Formula; Method; Result
Si(III)-O-Si(IV) migration pathway for silicon at the SiO2/Si(001) interface (model A, across 1, Si-O-Si = 118°); PET-MAD (a learned potential); "E_form vs. the atom in crystalline Si 4.33 eV; hopping barrier 0.843 eV"
Ge hopping along Si³⁺-O-Ge(for Si⁴⁺) at a Si(110)/SiO2 interface, model C (across 3: Si-O-Si 130°) at -6.0% strain; PET-MAD (a learned potential); "E_form vs. the atom in crystalline Si 4.74 eV; net energy change on hopping -2.07 eV"